Computed values

amorphous In-Ga-O with In:Ga = 1:5, 14 O atoms (those within 4 Å of the defect) at an O vacancy (charge +2; the missing O was bonded to 1 In and 2 Ga; nearest metals Ga at 2.5 Å, In at 2.7 Å, In at 3.4 Å, Ga at 3.6 Å and Ga at 3.7 Å) by r²SCAN (remark: not checked against measurements; a learned potential made the glass; includes a lasting rearrangement of the glass; without the cell's charged background, about 0.2 eV higher per unit of positive charge) -> mean initial-state O 1s binding-energy shift (relative to the same atoms without the defect) -0.21 eV
amorphous In-Zn-O with In:Zn = 2:1, 11 O atoms (those within 4 Å of the defect) at interstitial H (charge -1; as H on metal; nearest metals Zn at 1.7 Å, In at 2.1 Å, In at 2.2 Å, In at 3.0 Å and In at 3.0 Å) by r²SCAN (remark: not checked against measurements; a learned potential made the glass; usually not the lowest form at this charge; without the cell's charged background, about 0.2 eV higher per unit of positive charge) -> mean initial-state O 1s binding-energy shift (relative to the same atoms without the defect) -0.10 eV
amorphous In-Zn-O with In:Zn = 1:2, 17 O atoms (those within 4 Å of the defect) at an O vacancy with one H 2.9 Å away (charge -1; as H on metal; the missing O was bonded to 4 Zn; the metals nearest to the vacant site are Zn at 1.5 Å, Zn at 1.6 Å, Zn at 1.8 Å, Zn at 2.3 Å and Zn at 3.2 Å) by r²SCAN (remark: not checked against measurements; a learned potential made the glass; it may ionize in a larger cell; metals trap two of the electrons, and in HSE06 such forms are almost never as stable as charge +1; without the cell's charged background, about 0.2 eV higher per unit of positive charge) -> mean initial-state O 1s binding-energy shift (relative to the same atoms without the defect) -0.10 eV
amorphous In-Ga-O with In:Ga = 2:1, 13 O atoms (those within 4 Å of the defect) at an O vacancy (charge 0; the missing O was bonded to 4 In; nearest metals In at 1.6 Å, In at 2.2 Å, In at 2.2 Å, In at 2.6 Å and In at 3.6 Å) by r²SCAN (remark: not checked against measurements; a learned potential made the glass) -> mean initial-state O 1s binding-energy shift (relative to the same atoms without the defect) 0.08 eV